DFT results

transition-state theory on HSE06-D3(BJ)//r²SCAN+rVV10 gives the reaction O-H* + Ru(EtCp)2 → O-Ru(EtCp)* + EtCpH (Ru(EtCp)2 = bis(ethylcyclopentadienyl)ruthenium) at a full inhibitor layer of pivalic acid (bound by tBuCOOH + OH* → C5H9O2* + H2O; 2.8 per nm²), less one molecule per cell, on amorphous SiO2 surface bearing 4.1 OH groups per nm² (supercell area 1.45 nm², p_gas = 10 Pa) (remark: not checked against measurements; an unconfirmed saddle; one patch of a glass that a learned potential made; the slab has a lower form; with estimated vibrations) a Arrhenius activation energy of the reaction from the adsorbed state (250 °C) of 2.28 eV, a log10 of the rate constant of the reaction from the adsorbed state in s⁻¹ (250 °C) of -10.9, a log10 of the reverse rate constant in s⁻¹ (250 °C) of 7.8 and a log10 of the reaction probability per collision (250 °C) of -21.3.